Calculated properties

binary-encounter-Bethe (BEB) theory on G0W0 levels//ωB97X-D3(BJ) gives gaseous Si(CF3)Cl3 (name: trichloro(trifluoromethyl)silane) (remark: not checked against measurements) a σ_ion (total, electron impact, 200 eV) of 13.5 Å², a σ_ion (total, electron impact, 500 eV) of 8.23 Å² and a σ_ion (total, electron impact, 1000 eV) of 5.07 Å².

binary-encounter-Bethe (BEB) theory on G0W0 levels//ωB97X-D3(BJ) gives gaseous ZnHF (name: fluorohydridozinc) (remark: not checked against measurements) a σ_ion (total, electron impact, 200 eV) of 4.36 Å², a σ_ion (total, electron impact, 500 eV) of 3.07 Å² and a σ_ion (total, electron impact, 1000 eV) of 2.04 Å².